Computed values

* glassy B₂₇Co₇₃: r²SCAN (remark: a learned potential made the glass) density (d) 8.171 g/cc, mean number of nearest neighbours 11.995, bond length (mean) 2.367 angstrom, formation energy relative to the pure elements 0.009 eV atom⁻¹
* Zr₀.₉₁Y₀.₀₉O₁.₉₅₅ glass: r2SCAN+rVV10 (remark: a learned potential made the glass) density (d) 5.606 g/cc, E-modulus 155.068 GPa, average coordination number of the cations 6.723, bond length (mean) 2.159 angstrom, formation energy relative to the pure elements -3.696 eV atom⁻¹
* amorphous Ge35Sb26Se39: r2SCAN+rVV10 (remark: a learned potential made the glass) mass per unit volume 5.20 g/cc
* As₄₈Se₂₆Si₈Te₁₈ glass: r2SCAN+rVV10 (remark: a learned potential made the glass) density (d) 4.592 g/cc, E-modulus 19.038 GPa, mean number of nearest neighbours 2.643, bond length (mean) 2.480 angstrom, formation energy relative to the pure elements -0.014 eV atom⁻¹
* As₃₄Ge₂₆Se₄₀ glass: r2SCAN+rVV10 (remark: a learned potential made the glass) density (d) 4.581 g/cc, E-modulus 24.660 GPa, mean number of nearest neighbours 2.850, bond length (mean) 2.437 angstrom, formation energy relative to the pure elements -0.063 eV atom⁻¹
* Zr₀.₅₄Hf₀.₃₈Lu₀.₀₈O₁.₉₆ glass: r2SCAN+rVV10 (remark: a learned potential made the glass) mass per unit volume 7.36 g/cc
* Ge₈Se₅₆Si₃₆ glass: r2SCAN+rVV10 (remark: a learned potential made the glass) density (d) 3.460 g/cc, E-modulus 22.019 GPa, mean number of nearest neighbours 2.860, bond length (mean) 2.334 angstrom, formation energy relative to the pure elements -0.283 eV atom⁻¹
* amorphous Zr39Hf35Ti17La9 oxide: r2SCAN+rVV10 (remark: a learned potential made the glass) mass per unit volume 6.73 g/cc
* amorphous Ge8Se92: r2SCAN+rVV10 (remark: a learned potential made the glass) density (d) 4.194 g/cc, E-modulus 11.900 GPa, mean number of nearest neighbours 2.160, bond length (mean) 2.365 angstrom, formation energy relative to the pure elements 0.018 eV atom⁻¹
* amorphous Si91Zr9 oxynitride with 39% N: r2SCAN+rVV10 (remark: a learned potential made the glass) density (d) 2.859 g/cc, E-modulus 127.654 GPa, average coordination number of the cations 4.118, bond length (mean) 1.726 angstrom, formation energy relative to the pure elements -2.190 eV atom⁻¹
* Sb₄₀Se₅₂Te₈ glass: r2SCAN+rVV10 (remark: a learned potential made the glass) mass per unit volume 5.25 g/cc
* amorphous Sn62In24Ga8Si6 oxide: r2SCAN+rVV10 (remark: a learned potential made the glass) density (d) 6.224 g/cc, E-modulus 113.306 GPa, average coordination number of the cations 5.568, bond length (mean) 2.058 angstrom, formation energy relative to the pure elements -1.833 eV atom⁻¹
* amorphous Ge32Se68: r2SCAN+rVV10 (remark: a learned potential made the glass) density (d) 4.142 g/cc, E-modulus 15.626 GPa, mean number of nearest neighbours 2.640, bond length (mean) 2.380 angstrom, formation energy relative to the pure elements -0.193 eV atom⁻¹
* amorphous Hf80Ta15La5 oxide: r2SCAN+rVV10 (remark: a learned potential made the glass) mass per unit volume 9.09 g/cc
* Ti₀.₇₉Ta₀.₂₁O₂.₁₀₅ glass: r2SCAN+rVV10 (remark: a learned potential made the glass) mass per unit volume 4.98 g/cc
* Zn₀.₇₈Ga₀.₁₂W₀.₁O₁.₂₆ glass: r2SCAN+rVV10 (remark: a learned potential made the glass) mass per unit volume 5.86 g/cc